Calculations on Pt2CuAl6 in P-3m1 with GGA-PBEsol yield a near-Fermi-level density of states (DOS, window half-width ≈ 0.2 eV) of 0.345 states/eV per atom.
Calculations on LaRhSi3 in I4mm with GGA-PBE yield a near-Fermi-level density of states (DOS, window half-width ≈ 0.2 eV) of 0.361 states/eV per atom.